{"formula": "the reaction BH2* → BH* + H* on W(110)", "xc": "harmonic transition-state theory on r2SCAN+rVV10//rev-vdW-DF2", "remark": "the same calculation in rev-vdW-DF2 missed its lab check on barriers", "log10 of the forward rate constant in s⁻¹ at 200 °C": 9.6, "log10 of the forward rate constant in s⁻¹ at 300 °C": 10.2, "log10 of the forward rate constant in s⁻¹ at 400 °C": 10.6, "log10 of the reverse reaction rate per site in s⁻¹ at unit coverages and 300 °C": 9.2}
{"formula": "surface decomposition of N(CH3)2* to CH3NCH2* + H* on the Si termination of CoSi2(111)", "xc": "harmonic transition-state theory on r2SCAN+rVV10//rev-vdW-DF2", "remark": "the same calculation in rev-vdW-DF2 missed its lab check on barriers", "log10 of the forward rate constant in s⁻¹ at 200 °C": 1.1, "log10 of the forward rate constant in s⁻¹ at 300 °C": 3.3, "log10 of the forward rate constant in s⁻¹ at 400 °C": 4.9, "log10 of the reverse reaction rate per site in s⁻¹ at unit coverages and 300 °C": 4.3}
{"formula": "the reaction CH3NC(CH3)NCH2* → CH3NC(CH3)NCH* + H* on Ru(10-15)", "xc": "harmonic transition-state theory on rev-vdW-DF2", "remark": "this method missed its lab check on barriers", "log10 of the forward rate constant in s⁻¹ at 200 °C": 6.1, "log10 of the forward rate constant in s⁻¹ at 300 °C": 7.2, "log10 of the forward rate constant in s⁻¹ at 400 °C": 8.0, "log10 of the reverse reaction rate per site in s⁻¹ at unit coverages and 300 °C": 6.1, "log10 of the reactive sticking coefficient at 300 °C": 0.0}
{"formula": "CH2C(O)CHCO* dissociation into CH2C(CH)O* and CO* on Ni(111)", "xc": "harmonic transition-state theory on rev-vdW-DF2", "remark": "this method missed its lab check on barriers", "log10 of the forward rate constant in s⁻¹ at 200 °C": 7.4, "log10 of the forward rate constant in s⁻¹ at 300 °C": 8.5, "log10 of the forward rate constant in s⁻¹ at 400 °C": 9.2, "log10 of the reverse reaction rate per site in s⁻¹ at unit coverages and 300 °C": 3.7}
{"formula": "reaction Al(Me-amd)(C2H5)* → Al(C2H5)* + Me-amd* on Al-terminated θ-CuAl2(001)", "case": "Me-amd: N,N'-dimethylacetamidinate", "xc": "harmonic transition-state theory on r2SCAN+rVV10//rev-vdW-DF2", "remark": "the same calculation in rev-vdW-DF2 missed its lab check on barriers; the saddle has no imaginary mode on a rigid slab; DFT didn't follow the whole path", "log10 of the forward rate constant in s⁻¹ at 200 °C": 4.2, "log10 of the forward rate constant in s⁻¹ at 300 °C": 5.8, "log10 of the forward rate constant in s⁻¹ at 400 °C": 6.9, "log10 of the reverse reaction rate per site in s⁻¹ at unit coverages and 300 °C": 5.4}
{"formula": "the reaction CH3CH2OH* → CH2CH2OH* + H* on Rh(111) precovered with 9.9 CO per nm²", "case": "1.01 nm² cell", "xc": "harmonic transition-state theory on optB88-vdW//rev-vdW-DF2", "remark": "the same calculation in rev-vdW-DF2 missed its lab check on clean surfaces' barriers", "log10 of the forward rate constant in s⁻¹ at 200 °C": 1.3, "log10 of the forward rate constant in s⁻¹ at 300 °C": 3.2, "log10 of the forward rate constant in s⁻¹ at 400 °C": 4.6, "log10 of the reverse reaction rate per site in s⁻¹ at unit coverages and 300 °C": 9.3}
{"formula": "the reaction MoO2(NH2)Cl2* → MoO2(NH2)Cl* + Cl* on Mo/N-terminated β-Mo2N(001)", "xc": "harmonic transition-state theory on optB88-vdW//rev-vdW-DF2", "remark": "the same calculation in rev-vdW-DF2 missed its lab check on barriers", "log10 of the forward rate constant in s⁻¹ at 200 °C": 12.1, "log10 of the forward rate constant in s⁻¹ at 300 °C": 12.2, "log10 of the forward rate constant in s⁻¹ at 400 °C": 12.3, "log10 of the reverse reaction rate per site in s⁻¹ at unit coverages and 300 °C": 2.1}
{"formula": "reaction Ir(acac)(CO)2* + O* → Ir(CO)2* + CH3C(O)2CHC(CH3)O* on Ir(211)", "case": "acac: acetylacetonate", "xc": "harmonic transition-state theory on optB88-vdW//rev-vdW-DF2", "remark": "the same calculation in rev-vdW-DF2 missed its lab check on barriers; the saddle is only one stage's, and another may be higher; DFT didn't follow the whole path; the saddle is mainly another motion than the bond's breaking", "log10 of the forward reaction rate per site in s⁻¹ at unit coverages and 200 °C": -13.9, "log10 of the forward reaction rate per site in s⁻¹ at unit coverages and 300 °C": -9.6, "log10 of the forward reaction rate per site in s⁻¹ at unit coverages and 400 °C": -6.5, "log10 of the reverse reaction rate per site in s⁻¹ at unit coverages and 300 °C": -3.0}
{"formula": "dissociation of adsorbed C2H4 into adsorbed CH2CH and H on Mo(110)", "xc": "harmonic transition-state theory on optB88-vdW//rev-vdW-DF2", "remark": "the same calculation in rev-vdW-DF2 missed its lab check on barriers", "log10 of the forward rate constant in s⁻¹ at 200 °C": 9.4, "log10 of the forward rate constant in s⁻¹ at 300 °C": 10.1, "log10 of the forward rate constant in s⁻¹ at 400 °C": 10.6, "log10 of the reverse reaction rate per site in s⁻¹ at unit coverages and 300 °C": 5.1, "log10 of the reactive sticking coefficient at 300 °C": 0.0}
{"formula": "reaction cyclo[CH2CH2CH2CH2CHCH]* → cyclo[CH2CH2CH2CHCHCH]* + H* on Si-terminated C49-TiSi2(021) (axes a < c < b)", "xc": "harmonic transition-state theory on RPBE//rev-vdW-DF2", "log10 of the forward rate constant in s⁻¹ at 200 °C": 2.0, "log10 of the forward rate constant in s⁻¹ at 300 °C": 4.0, "log10 of the forward rate constant in s⁻¹ at 400 °C": 5.5, "log10 of the reactive sticking coefficient at 300 °C": -13.6}
{"formula": "reaction Ru(acac)* → Ru(CH3C(O)CC(CH3)O)* + H* on Ru/Si-terminated CsCl-type RuSi(110)", "case": "acac: acetylacetonate", "xc": "harmonic transition-state theory on r2SCAN+rVV10//rev-vdW-DF2", "remark": "the same calculation in rev-vdW-DF2 missed its lab check on barriers; the barrier may be too low, as DFT didn't follow the whole path", "log10 of the forward rate constant in s⁻¹ at 200 °C": 2.1, "log10 of the forward rate constant in s⁻¹ at 300 °C": 3.8, "log10 of the forward rate constant in s⁻¹ at 400 °C": 5.1, "log10 of the reverse reaction rate per site in s⁻¹ at unit coverages and 300 °C": 4.3}
{"formula": "the reaction SiHN(C(CH3)(NCH(CH3)2))(CH(CH3)2)* → SiN(C(CH3)(NCH(CH3)2))(CH(CH3)2)* + H* on Ni/Si-terminated NiSi(111)", "xc": "harmonic transition-state theory on RPBE//rev-vdW-DF2", "remark": "the surface itself rearranges", "log10 of the forward rate constant in s⁻¹ at 200 °C": 12.9, "log10 of the forward rate constant in s⁻¹ at 300 °C": 12.9, "log10 of the forward rate constant in s⁻¹ at 400 °C": 13.0, "log10 of the reverse reaction rate per site in s⁻¹ at unit coverages and 300 °C": 5.0}
{"formula": "dissociation of adsorbed CH3CHOH into adsorbed CH3CHO and H on Cu(111)", "xc": "harmonic transition-state theory on r2SCAN+rVV10//rev-vdW-DF2", "remark": "the same calculation in rev-vdW-DF2 missed its lab check on barriers", "log10 of the forward rate constant in s⁻¹ at 200 °C": 7.5, "log10 of the forward rate constant in s⁻¹ at 300 °C": 8.8, "log10 of the forward rate constant in s⁻¹ at 400 °C": 9.7, "log10 of the reverse reaction rate per site in s⁻¹ at unit coverages and 300 °C": 3.4}
{"formula": "reaction Ti(CH3CH(CH2)CH3)(N(CH3)2)2Cl* → Ti(N(CH3)2)2Cl* + CH3CH(CH2)CH3* on Al-terminated Al3Ti(110)", "xc": "harmonic transition-state theory on rev-vdW-DF2", "remark": "this method missed its lab check on barriers", "log10 of the forward rate constant in s⁻¹ at 200 °C": 7.9, "log10 of the forward rate constant in s⁻¹ at 300 °C": 8.9, "log10 of the forward rate constant in s⁻¹ at 400 °C": 9.5, "log10 of the reverse reaction rate per site in s⁻¹ at unit coverages and 300 °C": 2.6}
{"formula": "reaction cyclo[CH(SiH)CHCHCHCH]* → (Cp)* + SiH* on Sc/Si-terminated ScSi(010) (axes c < a < b)", "xc": "harmonic transition-state theory on rev-vdW-DF2", "remark": "this method missed its lab check on barriers; the program warned about an electronic state; the saddle has no imaginary mode on a rigid slab", "log10 of the forward rate constant in s⁻¹ at 200 °C": 9.8, "log10 of the forward rate constant in s⁻¹ at 300 °C": 10.3, "log10 of the forward rate constant in s⁻¹ at 400 °C": 10.6, "log10 of the reverse reaction rate per site in s⁻¹ at unit coverages and 300 °C": -1.9}
{"formula": "surface reaction WO(OH)_ads + H_ads → WO_ads + H2O_ads on Si-terminated tetragonal WSi2(112)", "xc": "harmonic transition-state theory on rev-vdW-DF2", "remark": "this method missed its lab check on barriers; the saddle is only one stage's, and another may be higher; DFT didn't follow the whole path", "log10 of the forward reaction rate per site in s⁻¹ at unit coverages and 200 °C": -6.0, "log10 of the forward reaction rate per site in s⁻¹ at unit coverages and 300 °C": -2.8, "log10 of the forward reaction rate per site in s⁻¹ at unit coverages and 400 °C": -0.6, "log10 of the reverse reaction rate per site in s⁻¹ at unit coverages and 300 °C": 8.3}
{"formula": "the reaction Ni(Me-amd)* → Ni* + Me-amd* on Al/Ni-terminated NiAl(110) precovered with 4.3 CN per nm²", "case": "0.94 nm² cell, Me-amd: N,N'-dimethylacetamidinate", "xc": "harmonic transition-state theory on rev-vdW-DF2", "remark": "this method missed its lab check on clean surfaces' barriers; the surface itself rearranges; the saddle has no imaginary mode on a rigid slab; the layer rearranges into a higher form than its reference, and a lower one may exist; the search may have missed a lower arrangement of the layer", "log10 of the forward rate constant in s⁻¹ at 200 °C": 10.7, "log10 of the forward rate constant in s⁻¹ at 300 °C": 10.9, "log10 of the forward rate constant in s⁻¹ at 400 °C": 11.1}
{"formula": "the reaction 2 NH2* → NH3* + NH* on Hf/N-terminated HfN(100)", "xc": "harmonic transition-state theory on optB88-vdW//rev-vdW-DF2", "remark": "the same calculation in rev-vdW-DF2 missed its lab check on barriers; the program warned about an electronic state", "log10 of the forward reaction rate per site in s⁻¹ at unit coverages and 200 °C": 3.7, "log10 of the forward reaction rate per site in s⁻¹ at unit coverages and 300 °C": 5.8, "log10 of the forward reaction rate per site in s⁻¹ at unit coverages and 400 °C": 7.3}
{"formula": "NH2(a) + O(a) → NH(a) + OH(a) on NiSi2(111) (Si-terminated)", "xc": "harmonic transition-state theory on optB88-vdW//rev-vdW-DF2", "remark": "the same calculation in rev-vdW-DF2 missed its lab check on barriers", "log10 of the forward reaction rate per site in s⁻¹ at unit coverages and 200 °C": 8.8, "log10 of the forward reaction rate per site in s⁻¹ at unit coverages and 300 °C": 9.2, "log10 of the forward reaction rate per site in s⁻¹ at unit coverages and 400 °C": 9.5, "log10 of the reverse reaction rate per site in s⁻¹ at unit coverages and 300 °C": 11.1}
{"formula": "surface reaction Al(CH3)2Cl* + CoCl2* ⟶ Al(CH3)2Cl2* + CoCl* on the Al/Co-terminated CoAl(110) slab", "xc": "harmonic transition-state theory on rev-vdW-DF2", "remark": "this method missed its lab check on barriers; close to its periodic image, so may depend on the cell's size; only an estimate, as no saddle converged", "log10 of the forward reaction rate per site in s⁻¹ at unit coverages and 200 °C": 9.6, "log10 of the forward reaction rate per site in s⁻¹ at unit coverages and 300 °C": 10.0, "log10 of the forward reaction rate per site in s⁻¹ at unit coverages and 400 °C": 10.4}
{"formula": "reaction BC* → B* + C* on Al/Ir-terminated IrAl(110)", "xc": "harmonic transition-state theory on optB88-vdW//rev-vdW-DF2", "remark": "the same calculation in rev-vdW-DF2 missed its lab check on barriers", "log10 of the forward rate constant in s⁻¹ at 200 °C": -0.7, "log10 of the forward rate constant in s⁻¹ at 300 °C": 1.7, "log10 of the forward rate constant in s⁻¹ at 400 °C": 3.5, "log10 of the reverse reaction rate per site in s⁻¹ at unit coverages and 300 °C": 3.7}
{"formula": "decomposition Al(CH3)2Br* → Al(CH3)2* + Br* over Al-terminated γ-TiAl(110)", "xc": "harmonic transition-state theory on optB88-vdW//rev-vdW-DF2", "remark": "the same calculation in rev-vdW-DF2 missed its lab check on barriers", "log10 of the forward rate constant in s⁻¹ at 200 °C": 11.0, "log10 of the forward rate constant in s⁻¹ at 300 °C": 11.4, "log10 of the forward rate constant in s⁻¹ at 400 °C": 11.5, "log10 of the reactive sticking coefficient at 300 °C": 0.0}
{"formula": "splitting of adsorbed CHNH2 into adsorbed CNH2 and one hydrogen adatom on the silicon-terminated (210) face of HfSi (axis lengths b < c < a)", "xc": "harmonic transition-state theory on optB88-vdW//rev-vdW-DF2", "remark": "the same calculation in rev-vdW-DF2 missed its lab check on barriers", "log10 of the forward rate constant in s⁻¹ at 200 °C": 2.4, "log10 of the forward rate constant in s⁻¹ at 300 °C": 4.3, "log10 of the forward rate constant in s⁻¹ at 400 °C": 5.6, "log10 of the reverse reaction rate per site in s⁻¹ at unit coverages and 300 °C": 7.3}
{"formula": "reaction SiHF2(a) → SiF2(a) + H(a) on δ-Ni2Si(100), Ni termination, b < a < c axis convention", "xc": "harmonic transition-state theory on r2SCAN+rVV10//rev-vdW-DF2", "remark": "the same calculation in rev-vdW-DF2 missed its lab check on barriers", "log10 of the forward rate constant in s⁻¹ at 200 °C": 9.9, "log10 of the forward rate constant in s⁻¹ at 300 °C": 10.6, "log10 of the forward rate constant in s⁻¹ at 400 °C": 11.1}